| Compound | Symmetry | Method | Formation energy [eV atom⁻¹] |
|---|---|---|---|
| monoclinic Fe5B2 | C2/c | r2SCAN | -0.1 |
| trigonal Ga2Mn2Se5 | P-3m1 | r2SCAN+rVV10 | -0.8 |
| tetragonal Zn2GeSiP4 | I-4 | r2SCANh | -0.4 |
| orthorhombic GaNiSm | Pnma | r2SCAN | -0.6 |
| Li4OI2 | I4/mmm | r2SCAN+D4 | -1.6 |
| rhombohedral Ti2PSe2 | R-3m | r2SCAN+rVV10 | -1.3 |
| MgZn3Sb3 | R-3 | r2SCAN+rVV10 | -0.1 |
| monoclinic Ti5ZnN6 | C2/m | r2SCAN | -1.6 |